Calculated properties

Q: What does PBE give for Mn4ZnO8 (space group C2/m) (+2.4% biaxial strain in the (001) plane, other dimensions held)?
A: The mean density of states in a window of roughly ±0.4 eV centred on EF is 0.314 states/eV per atom, the degree of spin polarisation around EF is 46.17 %, the largest on-site spin moment is 3.512 Bohr magnetons and the average in-plane stress (tensile positive) is 6.960 GPa.

Task: estimate the PBE result for InGaAsP (space group Pmm2) (remark: doubtful: it includes the strain energy of another functional's geometry).
Answer: formation energy from the elements -0.28 eV/atom

Task: estimate the B3PW91 result for CdPbS₂ (space group Cm, monoclinic) (pressurized to 1.5 GPa) (remark: doubtful: the run may have ended in a false, metastable or unconverged electronic or spin state).
Answer: calculated Eg 0.00 eV

Q: What does PBEsol give for AlNiRuTa (space group P4mm, tetragonal)?
A: The mean density of states in a window of roughly ±0.2 eV centred on EF is 0.873 states/eV per atom, the average Fermi velocity is 3.129 10⁵ m/s, the Hill shear modulus is 61.16 GPa, the VRH Young's modulus is 167.2 GPa, the elastic stiffness constant C11 is 268.2 GPa and the elastic stiffness constant C12 is 147.3 GPa.

Q: What does PBEsol give for ZnMgNF (space group P6̄m2, hexagonal) (biaxially strained by -2% in the (0001) plane)?
A: The volume per atom is 11.5 Å³ per atom.

Task: estimate the PBEsol result for In₅Co₂Zr₄ (space group P2/m, monoclinic) (biaxially strained by +3% in the (001) plane).
Answer: mean density of states in a window of roughly ±0.4 eV centred on EF 0.562 states/eV per atom, elastic strain energy 17.00 meV/atom and average in-plane stress (tensile positive) 4.700 GPa

Q: What does rev-vdW-DF2 give for Sn4SeTe7 (space group P3m1) (on the lattice of W4SeTe7)?
A: The average nearest-neighbour interatomic distance is 3.006 angstrom and the average distance from the Sn site to its 6 nearest neighbors is 3.027 angstrom.

Task: estimate the PBE result for SnGa₂Cd₃O₈ (space group Cm, monoclinic) (+2% (100) biaxial strain, out-of-plane dimension fixed) (remark: doubtful).
Answer: mh* (harmonic average over directions) 6.364 m_0